DFT (PBEsol) predicts that Mg2CdS2Se [Cmc21] has a lowest zone-centre optic mode frequency (negative when imaginary) of 49.53 cm-1, a mean clamped-ion dielectric constant of 4.979 and a long-wavelength refractive index n_∞ averaged over polarisation directions of 2.231.
DFT (PBEsol) gives NaAlS2 [I-4m2] a lowest zone-centre optic mode frequency (negative when imaginary) of 92.62 cm-1, a mean clamped-ion dielectric constant of 4.620, a long-wavelength refractive index n_∞ averaged over polarisation directions of 2.149 and a birefringence (n_e − n_o) of -0.075.
DFT (PBEsol) predicts that In4GeSb2S [I-42m] has a lowest zone-centre optic mode frequency (negative when imaginary) of 39.31 cm-1.
vdW-DF-cx predicts that ZrZnGa [F-43m] has a lowest zone-centre optic mode frequency (negative when imaginary) of 183.4 cm-1.
r2SCAN meta-GGA gives Au3InSnBi [R3] a lowest zone-centre optic mode frequency (negative when imaginary) of 35.31 cm-1.
HSE06 hybrid DFT gives L12 CrPt3 (+0.75% biaxial strain in the (001) plane) a lowest zone-centre optic mode frequency (negative when imaginary) of 121.1 cm-1.
HSE06 hybrid DFT predicts that Sr3Al2SnGe [Imm2] has a lowest zone-centre optic mode frequency (negative when imaginary) of 58.06 cm-1.
DFT (PBEsol) gives rhombohedral Al4C3 (+1.2% uniaxial strain along [11-20]) a lowest zone-centre optic mode frequency (negative when imaginary) of 167.2 cm-1, a direction-averaged lattice contribution to the thermal conductivity at 300 K of 23.52 W/(m K), a basal-plane (⊥ c) lattice thermal conductivity at T = 300 K of 24.00 W/(m K), a κ_L,c(300 K) of 22.56 W/(m K) and a κ_l,avg (300 K, no isotope scattering) of 23.56 W/(m K).
DFT (PBEsol) gives CaTlSbBr2Cl4 [C2] (+1.5% uniaxial strain along [001]) a lowest zone-centre optic mode frequency (negative when imaginary) of 25.02 cm-1, a mean clamped-ion dielectric constant of 3.836 and a long-wavelength refractive index n_∞ averaged over polarisation directions of 1.959.
r2SCAN meta-GGA predicts that KHS [P21/m] (-1.2% biaxial strain in the (001) plane) has a lowest zone-centre optic mode frequency (negative when imaginary) of 55.17 cm-1, a mean clamped-ion dielectric constant of 2.734 and a long-wavelength refractive index n_∞ averaged over polarisation directions of 1.653.
HSE03 predicts that Sr3InO [Pm-3m] (-1% biaxial strain in the (001) plane) has a lowest zone-centre optic mode frequency (negative when imaginary) of 80.95 cm-1.
MACE-MPA-0 (machine-learned potential) gives Ru3Ni2Al5 [P2/m] a lowest zone-centre optic mode frequency (negative when imaginary) of 132.5 cm-1.
r2SCAN meta-GGA predicts that K2Li4BiSb [Pmm2] has a lowest zone-centre optic mode frequency (negative when imaginary) of 65.07 cm-1.
rVV10 gives TaWSe3Te [P3m1] a lowest zone-centre optic mode frequency (negative when imaginary) of 18.45 cm-1.
r2SCAN meta-GGA predicts that CsRb3Se2 [P-4m2] (on the lattice of CsRb3S2) has a lowest zone-centre optic mode frequency (negative when imaginary) of 49.83 cm-1.
MACE-MPA-0 (machine-learned potential) gives LiScSTe [P3m1] (on the lattice of LiLuSTe) a lowest zone-centre optic mode frequency (negative when imaginary) of 84.60 cm-1.
r2SCAN meta-GGA gives La2ZnPtO6 [R-3] a lowest zone-centre optic mode frequency (negative when imaginary) of 51.64 cm-1, a mean clamped-ion dielectric constant of 5.824, a long-wavelength refractive index n_∞ averaged over polarisation directions of 2.413 and a birefringence (n_e − n_o) of -0.086.
PET-MAD-S 1.6 (machine-learned potential) gives LaAuCdSb2 [P3m1] (on the lattice of LaAuZnSb2) a lowest zone-centre optic mode frequency (negative when imaginary) of 23.20 cm-1.
PET-MAD-S 1.6 (machine-learned potential) predicts that AlSc2Hf [P4/mmm] has a lowest zone-centre optic mode frequency (negative when imaginary) of 135.6 cm-1.
HSE06 hybrid DFT predicts that Al4NPAs2 [P-42m] (+1% biaxial strain in the (001) plane) has a lowest zone-centre optic mode frequency (negative when imaginary) of 117.5 cm-1.
Tersoff (force field) predicts that Ge3Si11 [R3m] (+2.4% uniaxial strain along [1-100], other dimensions held) has a lowest zone-centre optic mode frequency (negative when imaginary) of 54.26 cm-1.
HSE06 hybrid DFT gives WRu2Cu [Fm-3m] a lowest zone-centre optic mode frequency (negative when imaginary) of 135.5 cm-1.
r2SCAN meta-GGA predicts that Zr2As [I4/mmm] (+1% uniaxial strain along [001]) has a lowest zone-centre optic mode frequency (negative when imaginary) of 95.19 cm-1.
PET-MAD-S 1.6 (machine-learned potential) predicts that AuBeAs [P63mc] has a lowest zone-centre optic mode frequency (negative when imaginary) of 41.09 cm-1.
r2SCAN meta-GGA predicts that Mg2Zn5Se7 [R3m] has a lowest zone-centre optic mode frequency (negative when imaginary) of 26.46 cm-1, a direction-averaged lattice contribution to the thermal conductivity at 300 K of 11.37 W/(m K), a basal-plane (⊥ c) lattice thermal conductivity at T = 300 K of 12.72 W/(m K), a κ_L,c(300 K) of 8.665 W/(m K) and a κ_l,avg (300 K, no isotope scattering) of 12.02 W/(m K).
DFT (PBEsol) gives AlTaO4 [F-43m] (on the lattice of GaTaO4) a lowest zone-centre optic mode frequency (negative when imaginary) of 136.2 cm-1, a mean clamped-ion dielectric constant of 2.227, a long-wavelength refractive index n_∞ averaged over polarisation directions of 1.492 and a birefringence (n_e − n_o) of 0.000.
PET-MAD-S 1.6+D3(BJ) (machine-learned potential) gives Sn3S4Se2 [C2/m] (-4.5% uniaxial strain along [010], other dimensions held) a lowest zone-centre optic mode frequency (negative when imaginary) of 50.07 cm-1.
DFT (PBEsol) gives Ba2AuTlO4 [P4/mmm] a lowest zone-centre optic mode frequency (negative when imaginary) of -104.5 cm-1, a reflectance R at λ = 589 nm of 19.03 %, a refractive index at 589 nm of 2.540, an extinction coefficient at 589 nm of 0.131, a refractive index at 193 nm of 1.773 and an extinction coefficient at 193 nm of 1.041.
HSE06+D3 gives AgNCO [Cmcm] (+2% biaxial strain in the (100) plane, other dimensions held) (remark: doubtful: it relaxed to a cell whose proportions differ from the given one's by over 8%) a lowest zone-centre optic mode frequency (negative when imaginary) of 20.67 cm-1.
DFT (PBEsol) gives Cs2BaCaZnSe4 [Cm] (+1% biaxial strain in the (010) plane) a lowest zone-centre optic mode frequency (negative when imaginary) of 26.07 cm-1, a mean clamped-ion dielectric constant of 4.626 and a long-wavelength refractive index n_∞ averaged over polarisation directions of 2.151.
MACE-MPA-0 (machine-learned potential) gives Ti2W3 [R-3m] (+3% biaxial strain in the (0001) plane) a lowest zone-centre optic mode frequency (negative when imaginary) of 132.6 cm-1.
DFT (PBEsol) gives ZrPtAl [P-62m] a lowest zone-centre optic mode frequency (negative when imaginary) of 98.66 cm-1.